First-principles data

Calculations on a free-standing (-101) slab of monoclinic (P21/c) Hf0.5Zr0.5O2 with 3 cation layers (alternating Hf and Zr planes, bare surfaces) with HSE06 on r²SCAN+rVV10 geometries (remark: not checked against measurements; the film left that phase as it relaxed, and what it became depends on the search) yield a surface excess energy per unit area relative to the parent crystal, averaged over both sides of 1.224 J m⁻², a relative energy ΔE referenced to monoclinic P21/c bulk of 892.1 meV per cation and an unsigned vacuum potential jump ΔV_vac between opposite faces of 0.01 eV.
Calculations on a rhombohedral HfO2 (111) slab model (space group R3, No. 146, 5 cation layers, no substrate) (indexed on a 5.1 × 5.1 × 5.1 Å cell, with 4 H2O taken up on each face per 44 Å² cell, faces named by its polarization as cut) with LDA on r²SCAN+rVV10 geometries (remark: not checked against measurements; the film left that phase as it relaxed, and what it became depends on the search) yield a surface excess energy per unit area relative to the parent crystal and gaseous H2O at 0 K, averaged over both sides of -0.932 J m⁻² and an E_form from bulk monoclinic P21/c and free molecular H2O at 0 K of -73.3 meV per cation.
Calculations on an unsupported 8-cation-layer (101) slab cleaved from ferroelectric o-ZrO2 (Pca21) (polar axis c, with 1 × (3 O replaced by 2 N) on each face per 37 Å² cell, faces named by its polarization as cut) with one-shot HSE06 on r²SCAN+rVV10 orbitals and geometries (remark: not checked against measurements; the film left that phase as it relaxed, and what it became depends on the search) yield a surface excess energy per unit area, averaged over the top and bottom surfaces and referenced to the crystal and free NH3 and H2O at 0 K of 3.362 J m⁻², an energy measured from bulk monoclinic (P21/c) and reservoirs of free NH3 and H2O at 0 K of 1035.0 meV per cation and a reaction energy per 3 O replaced by 2 N in the bare film, consuming NH3 and releasing H2O (negative if favorable) of 3.661 eV.